Within transition-state theory on optB88-vdW//r2SCAN+rVV10, the reaction C2H5S* → C2H4 + SH* at a full inhibitor layer of diethyl disulfide (bound by Et2S2 → 2 C2H5S*; 2.7 per nm²) on clean (110) facet of W (simulation cell cross-section 1.48 nm²) (remark: r2SCAN+rVV10 missed its lab check on layers' densities and losses; the loss may only thin the layer; the product isn't quite the equation's; with estimated vibrations) is found to have a base-10 logarithm of the per-site net rate in s⁻¹ at 150 °C, assuming no competing reactions of -12.8, a base-10 logarithm of the per-site net rate in s⁻¹ at 250 °C, assuming no competing reactions of -7.8, a base-10 logarithm of the per-site net rate in s⁻¹ at 350 °C, assuming no competing reactions of -4.5 and a base-10 logarithm of the per-site net rate in s⁻¹ at 450 °C, assuming no competing reactions of -2.0. The reaction O-H* + HfCp(NMe2)3 → O-Hf(C5H5)(NMe2)2* + HNMe2 (HfCp(NMe2)3 = (cyclopentadienyl)tris(dimethylamido)hafnium) at a full inhibitor layer of 1-octanethiol (bound by OctSH + OH* → C8H17S* + H2O; 4.2 per nm²) on amorphous HfO2 with 6.7 OH per nm² (1.19 nm² cell, gas at 10 Pa) was studied in transition-state theory on rev-vdW-DF2//r2SCAN+rVV10 (remark: not checked against measurements; from a constrained structure, not a true saddle; one patch of a glass that a learned potential made; the final products' energy is unknown; with estimated vibrations), where its base-10 logarithm of the per-site net rate in s⁻¹ at 150 °C, assuming no competing reactions equals -155.7, its base-10 logarithm of the per-site net rate in s⁻¹ at 250 °C, assuming no competing reactions equals -127.3 and its base-10 logarithm of the per-site net rate in s⁻¹ at 350 °C, assuming no competing reactions equals -108.0. The reaction O-H* + HfCl4 → O-HfCl3* + HCl at a full inhibitor layer of (dimethylamino)trimethylsilane (bound by SiMe3(NMe2) + H* → SiC3H9* + C2H7N; 3.4 per nm²), less one molecule per cell, on Si(100)-(2×1) surface with one OH and one H per dimer and all OH groups aligned on one side of the row (surface cell area 1.18 nm², p = 10 Pa) was studied in transition-state theory on r2SCAN+rVV10 (remark: not checked against measurements; from a constrained structure, not a true saddle; with estimated vibrations), where its base-10 logarithm of the per-site net rate in s⁻¹ at 150 °C, assuming no competing reactions equals -1.3, its base-10 logarithm of the per-site net rate in s⁻¹ at 250 °C, assuming no competing reactions equals -1.3 and its base-10 logarithm of the per-site net rate in s⁻¹ at 350 °C, assuming no competing reactions equals -1.3. The reaction O-[C3H9Si]* + Cu(hfac)2 → O-Cu(hfac)* + [C3H9Si]hfac (Cu(hfac)2 = bis(hexafluoroacetylacetonato)copper) at a full inhibitor layer of (dimethylamino)trimethylsilane (bound by SiMe3(NMe2) + H* → SiC3H9* + C2H7N; 2.8 per nm²), less one molecule per cell, on non-crystalline SiO<sub>2</sub> with 4.1 surface OH groups per square nanometer (surface cell area 1.45 nm², p = 10 Pa) was studied in transition-state theory on optB88-vdW//r2SCAN+rVV10 (remark: not checked against measurements; from a constrained structure, not a true saddle; one patch of a glass that a learned potential made; the slab has a lower form; with estimated vibrations), where its base-10 logarithm of the per-site net rate in s⁻¹ at 150 °C, assuming no competing reactions equals -14.4, its base-10 logarithm of the per-site net rate in s⁻¹ at 250 °C, assuming no competing reactions equals -12.0 and its base-10 logarithm of the per-site net rate in s⁻¹ at 350 °C, assuming no competing reactions equals -10.4. Within transition-state theory on r2SCAN+rVV10, the reaction [C4H9S]* + ZrCp(NMe2)3 → NMe2* + [C4H9S]Zr(C5H5)(NMe2)2 (ZrCp(NMe2)3 = (cyclopentadienyl)tris(dimethylamido)zirconium) at a full inhibitor layer of butanethiol (bound by BuSH → C4H9S* + ½ H2; 5.6 per nm²), less one molecule per cell, on bare TiN(100) slab (surface cell area 1.78 nm², p = 10 Pa) (remark: not checked against measurements; from a constrained structure, not a true saddle; its electronic state is in doubt; the final products' energy is unknown; the reference layer relaxed to a lower form; with estimated vibrations) is found to have a base-10 logarithm of the per-site net rate in s⁻¹ at 150 °C, assuming no competing reactions of -53.9, a base-10 logarithm of the per-site net rate in s⁻¹ at 250 °C, assuming no competing reactions of -44.9 and a base-10 logarithm of the per-site net rate in s⁻¹ at 350 °C, assuming no competing reactions of -38.8. The reaction Ru(cymene)(chd) → C16H21Ru* + H* (by C-H scission; Ru(cymene)(chd) = (1,3-cyclohexadiene)(p-cymene)ruthenium) on bare Mo(110) (1.12 nm² cell, gas at 10 Pa) was studied in transition-state theory on rev-vdW-DF2//r2SCAN+rVV10 (remark: this method missed its lab check on sticking probabilities; assumes that the H is carried off; crowded by its periodic images; the adsorbed molecule has a nearly broken bond), where its base-10 logarithm of the per-site net rate in s⁻¹ at 150 °C, assuming no competing reactions equals -5.5, its base-10 logarithm of the per-site net rate in s⁻¹ at 250 °C, assuming no competing reactions equals -2.0, its base-10 logarithm of the per-site net rate in s⁻¹ at 350 °C, assuming no competing reactions equals 0.3 and its base-10 logarithm of the per-site net rate in s⁻¹ at 450 °C, assuming no competing reactions equals 2.1. The reaction MoCl5 → MoCl5* (in which the surface's O-H bond parts) on (3 OH + 1 H<sub>2</sub>O) per 4 top Ga atoms on GaN(0001) (surface cell area 1.05 nm², p = 10 Pa) was studied in transition-state theory on rev-vdW-DF2//r2SCAN+rVV10 (remark: this method missed its lab check on sticking probabilities; a lower, reacted state exists; from a constrained structure, not a true saddle; includes a surface proton's move; the polar slab has an unscreened field; the product can fall back, so it assumes a further step that takes 1 s; the slab has a lower form; with estimated vibrations), where its base-10 logarithm of the per-site net rate in s⁻¹ at 150 °C, assuming no competing reactions equals -5.0, its base-10 logarithm of the per-site net rate in s⁻¹ at 250 °C, assuming no competing reactions equals -4.3, its base-10 logarithm of the per-site net rate in s⁻¹ at 350 °C, assuming no competing reactions equals -5.9 and its base-10 logarithm of the per-site net rate in s⁻¹ at 450 °C, assuming no competing reactions equals -7.3. Within transition-state theory on optB88-vdW//r2SCAN+rVV10, the reaction Ru(EtCp)2 → C14H17Ru* + H* (by C-H scission; Ru(EtCp)2 = bis(ethylcyclopentadienyl)ruthenium) at a full inhibitor layer of butyltrihydroxysilane (bound by Si(nBu)(OH)3 → SiC4H11O3* + ½ H2; 5.1 per nm²) on clean (0001) facet of Ru (surface cell area 1.57 nm², p = 10 Pa) (remark: not checked against measurements; from a constrained structure, not a true saddle; the final products' energy is unknown; with estimated vibrations) is found to have a base-10 logarithm of the per-site net rate in s⁻¹ at 150 °C, assuming no competing reactions of -51.2, a base-10 logarithm of the per-site net rate in s⁻¹ at 250 °C, assuming no competing reactions of -41.8 and a base-10 logarithm of the per-site net rate in s⁻¹ at 350 °C, assuming no competing reactions of -35.3. Within transition-state theory on optB88-vdW//r2SCAN+rVV10, the reaction [C4H9S]* + HfCl4 → Cl* + [C4H9S]HfCl3 at a full inhibitor layer of butanethiol (bound by BuSH → C4H9S* + ½ H2; 5.9 per nm²), less one molecule per cell, on clean (100) facet of Cu (surface cell area 1.01 nm², p = 10 Pa) (remark: not checked against measurements; from a constrained structure, not a true saddle; the reference layer relaxed to a lower form; the top may be a constrained point on the way into the layer; with estimated vibrations) is found to have a base-10 logarithm of the per-site net rate in s⁻¹ at 150 °C, assuming no competing reactions of -3.7, a base-10 logarithm of the per-site net rate in s⁻¹ at 250 °C, assuming no competing reactions of -2.9 and a base-10 logarithm of the per-site net rate in s⁻¹ at 350 °C, assuming no competing reactions of -2.3. The reaction Ru(tmm)(CO)3 → Ru(tmm)(CO)2* + CO (Ru(tmm)(CO)3 = tricarbonyl(trimethylenemethane)ruthenium) at a full inhibitor layer of aniline (bound by aniline → C6H6N* + H*; 2.7 per nm²) on bare amorphous Al<sub>2</sub>O<sub>3</sub> surface (surface cell area 1.11 nm², p = 10 Pa) was studied in transition-state theory on ωB97M-V//r2SCAN+rVV10 (remark: not checked against measurements; an unconfirmed saddle; one patch of a glass that a learned potential made; with estimated vibrations), where its base-10 logarithm of the per-site net rate in s⁻¹ at 150 °C, assuming no competing reactions equals -16.6, its base-10 logarithm of the per-site net rate in s⁻¹ at 250 °C, assuming no competing reactions equals -13.4 and its base-10 logarithm of the per-site net rate in s⁻¹ at 350 °C, assuming no competing reactions equals -11.1. The reaction N-H* + Ru(dmbd)(CO)3 → N-Ru(CO)3(dmbd·H)* (Ru(dmbd)(CO)3 = tricarbonyl(2,3-dimethylbutadiene)ruthenium) on β-Si<sub>3</sub>N<sub>4</sub>(0001) (surface groups per nm²: 6.0 Si-H, 6.0 NH) (surface cell area 1.50 nm², p = 10 Pa) was studied in transition-state theory on optB88-vdW//r2SCAN+rVV10 (remark: r2SCAN+rVV10 missed its lab check on sticking probabilities; a lower path may exist; with estimated vibrations), where its base-10 logarithm of the per-site net rate in s⁻¹ at 150 °C, assuming no competing reactions equals -29.8, its base-10 logarithm of the per-site net rate in s⁻¹ at 250 °C, assuming no competing reactions equals -24.3, its base-10 logarithm of the per-site net rate in s⁻¹ at 350 °C, assuming no competing reactions equals -20.5 and its base-10 logarithm of the per-site net rate in s⁻¹ at 450 °C, assuming no competing reactions equals -17.8. Within transition-state theory on rev-vdW-DF2//r2SCAN+rVV10, the reaction Ru(acac)3 → Ru(acac)2* + acac* (Ru(acac)3 = tris(acetylacetonato)ruthenium) on clean (0001) facet of Co (surface cell area 1.47 nm², p = 10 Pa) (remark: this method missed its lab check on sticking probabilities; crowded by its periodic images; from a constrained structure, not a true saddle; the adsorbed molecule has a nearly broken bond; the product can fall back, so it assumes a further step that takes 1 s; with estimated vibrations) is found to have a base-10 logarithm of the per-site net rate in s⁻¹ at 150 °C, assuming no competing reactions of 4.1, a base-10 logarithm of the per-site net rate in s⁻¹ at 250 °C, assuming no competing reactions of 3.7, a base-10 logarithm of the per-site net rate in s⁻¹ at 350 °C, assuming no competing reactions of 3.0 and a base-10 logarithm of the per-site net rate in s⁻¹ at 450 °C, assuming no competing reactions of 0.8. Within transition-state theory on r2SCAN+rVV10, the reaction N-H* + MoF6 → N-MoF5* + HF on θ-phase TaN(0001) capped by one monolayer of NH in the next N positions (surface cell area 0.89 nm², p = 10 Pa) (remark: this method missed its lab check on sticking probabilities; includes a rearrangement of the surface; its electronic state is in doubt) is found to have a base-10 logarithm of the per-site net rate in s⁻¹ at 150 °C, assuming no competing reactions of -6.4, a base-10 logarithm of the per-site net rate in s⁻¹ at 250 °C, assuming no competing reactions of -3.0, a base-10 logarithm of the per-site net rate in s⁻¹ at 350 °C, assuming no competing reactions of -0.7 and a base-10 logarithm of the per-site net rate in s⁻¹ at 450 °C, assuming no competing reactions of 0.7. The reaction Ge-H* + Ru(EtCp)2 → Ge-Ru(EtCp)* + EtCpH (Ru(EtCp)2 = bis(ethylcyclopentadienyl)ruthenium) at a full inhibitor layer of (dimethylamino)trimethylsilane (bound by SiMe3(NMe2) + H* → SiC3H9* + C2H7N; 3.3 per nm²) on Si0.5Ge0.5(100), with OH on each dimer's Si and H on its Ge, on alternate sides of the row (1.22 nm² cell, gas at 10 Pa) was studied in transition-state theory on rev-vdW-DF2//r2SCAN+rVV10 (remark: not checked against measurements; a structure isn't fully relaxed; from a constrained structure, not a true saddle; one random arrangement of the alloy; the final products' energy is unknown; with estimated vibrations), where its base-10 logarithm of the per-site net rate in s⁻¹ at 150 °C, assuming no competing reactions equals -74.2, its base-10 logarithm of the per-site net rate in s⁻¹ at 250 °C, assuming no competing reactions equals -60.2 and its base-10 logarithm of the per-site net rate in s⁻¹ at 350 °C, assuming no competing reactions equals -50.6. The reaction O-H* + Mo(PhEt)2 → O-Mo(PhEt)(PhEt·H)* (Mo(PhEt)2 = bis(ethylbenzene)molybdenum) on OH-terminated a-WO<sub>3</sub> (4.1 OH/nm²) as a model for tungsten native oxide (surface cell area 1.46 nm², p = 10 Pa) was studied in transition-state theory on HSE06-D3(BJ)//r2SCAN+rVV10 (remark: r2SCAN+rVV10 missed its lab check on sticking probabilities; a lower path may exist; a spin crossing wasn't calculated; an electron probably moves on adsorption; its electronic state is in doubt; one patch of a glass that a learned potential made; the adsorbed molecule is an ion; the path runs on past a lower product; the path was followed in a higher electronic state; the product can fall back, so it assumes a further step that takes 1 s; with estimated vibrations), where its base-10 logarithm of the per-site net rate in s⁻¹ at 150 °C, assuming no competing reactions equals -7.2, its base-10 logarithm of the per-site net rate in s⁻¹ at 250 °C, assuming no competing reactions equals -7.2, its base-10 logarithm of the per-site net rate in s⁻¹ at 350 °C, assuming no competing reactions equals -8.6 and its base-10 logarithm of the per-site net rate in s⁻¹ at 450 °C, assuming no competing reactions equals -9.6.